Computed values

Formula	Case	Functional	Remark	Result
Si(111), with one F on each top Si atom	etch step (*Si)SiF3 + Cl(g) → *Si• + SiClF3(g) (Cl• breaking the last Si-Si back bond; once the site has reacted with 2 F2), 1.15 nm² cell	r²SCAN+rVV10	an adsorbed atom starts beneath the surface	ZPE(TS) − ZPE(adsorbed state) -0.01 eV
a Ga vacancy near the interface of SiO2 on GaN(1-100)	0.6 Å into the GaN from interface 2, at a site bonded to 3 N + 1 O	HISS	one site in one model; a metastable level in HSE06; a nearby site is lower; a lower state of another sort isn't counted; includes a wider rearrangement of the stack; not converged with the cell's size; the same calculation in HSE06 missed its lab check	trap energy E$_T$ − E$_V$ for the -1/-2 transition, with respect to the GaN valence band 3.46 eV
a-InGaZnO (In:Ga:Zn = 1:3:6)	Ga atom (bonded to 4 O; 3.76 Å from the defect) at interstitial H (charge +1; as a hydroxyl; nearest metals Zn at 2.5 Å, Ga at 2.7 Å, In at 2.8 Å, Zn at 3.0 Å and Zn at 3.1 Å)	HSE06 on r²SCAN geometries	such values missed their lab check; a learned potential made the glass	C_Q(⁷¹Ga) -12.6 MHz
ligand redistribution SiHBr$_3$(g) + AlH$_3$(g) → SiH$_2$Br$_2$(g) + AlH$_2$Br(g)	-	r²SCAN-D4//ωB97X-D3(BJ)	not checked against measurements	H(products) − H(reactants) at 298 K -78.2 kJ/mol